{"compound": "ScMg₅Ag₄", "space_group": "P4/mmm", "method": "DFT (r2SCAN)", "log moment slope with log volume": 1.95, "hydrostatic bulk modulus [GPa]": 63.8}
{"compound": "Y4FeAu", "space_group": "C2/c", "method": "DFT (r2SCAN)", "log moment slope with log volume": 0.84, "hydrostatic bulk modulus [GPa]": 45.4}
{"compound": "CoPt₄Cu₂", "space_group": "Cmmm", "method": "DFT (r2SCAN)", "log moment slope with log volume": -0.11, "hydrostatic bulk modulus [GPa]": 219}
{"compound": "Ti₄MnCu₃", "space_group": "P4/mmm", "method": "DFT (r2SCAN)", "log moment slope with log volume": 2.17, "hydrostatic bulk modulus [GPa]": 149}
{"compound": "Mn₂RhPd", "space_group": "Cmmm", "method": "DFT (r2SCAN)", "log moment slope with log volume": 0.48, "hydrostatic bulk modulus [GPa]": 152}
{"compound": "L12 Fe3Pt", "space_group": "Pm-3m", "method": "DFT (r2SCAN)", "log moment slope with log volume": 0.41, "hydrostatic bulk modulus [GPa]": 190}
{"compound": "LiY₂Si₂", "space_group": "P4/mbm", "method": "DFT (r2SCAN)", "log moment slope with log volume": 0.40, "hydrostatic bulk modulus [GPa]": 70.2}
{"compound": "LaMg₂Co₉", "space_group": "R3̄m", "method": "DFT (r2SCAN)", "log moment slope with log volume": 0.61, "hydrostatic bulk modulus [GPa]": 117}
{"compound": "Co₅NiPt₄", "space_group": "Pmmm", "method": "DFT (r2SCAN)", "log moment slope with log volume": 0.41, "hydrostatic bulk modulus [GPa]": 225}
{"compound": "YWFe6Co5", "space_group": "Imm2", "method": "DFT (r2SCAN)", "log moment slope with log volume": 0.66, "hydrostatic bulk modulus [GPa]": 159}
{"compound": "CsYbS2", "space_group": "R-3m", "method": "r2SCAN+rVV10", "log moment slope with log volume": -0.11, "hydrostatic bulk modulus [GPa]": 45.1}
{"compound": "LaNi₃Pd₂", "space_group": "P6/mmm", "method": "DFT (r2SCAN)", "log moment slope with log volume": 1.55, "hydrostatic bulk modulus [GPa]": 137}